When a neutral interstitial carbon atom in Nb2MoSi2 (P4/mbm) (30 atoms per supercell, pure elements as reference) is calculated with r²SCAN+SOC (remark: doubtful: it includes the strain energy of another functional's geometry), the formation enthalpy is 0.72 eV.

When a neutral native cadmium interstitial in Cd2GeSe4 (I-4) (35 atoms per supercell, pure elements as reference) is calculated with SevenNet-0 (machine-learned potential), the formation enthalpy is -0.83 eV.

We ran GAM on the neutral selenium vacancy (3-fold site) in a sheet of Bi2SSe2 (35 atoms per supercell, pure elements as reference) (remark: doubtful: it includes the strain energy of another functional's geometry) and found that its formation enthalpy is 1.18 eV.

When the neutral sulfur vacancy (site 3 of 10) in Hf2ZrSn2S10 (Cm) (30 atoms per supercell, pure elements as reference) is calculated with r²SCAN+D3(BJ), the formation enthalpy is 2.89 eV.